Calculated properties

[r²SCAN] amorphous InGaZnO4 of low density (5.53 g/cm³), O atom (bonded to 1 In, 1 Ga and 2 Zn; 3.70 Å from the defect) at interstitial H (charge -1; as H on metal; nearest metals Ga at 1.6 Å, Zn at 1.7 Å, Ga at 3.1 Å, Ga at 3.1 Å and Ga at 3.1 Å) (remark: not checked against measurements; a learned potential made the glass; usually not the lowest form at this charge; without the cell's charged background, about 0.2 eV higher per unit of positive charge; with the core hole its sign may differ): initial-state oxygen 1s core-electron binding energy minus its mean value in the film without defects = 0.07 eV, O 1s binding energy shift in the initial-state approximation, relative to the same atom without the defect = 0.06 eV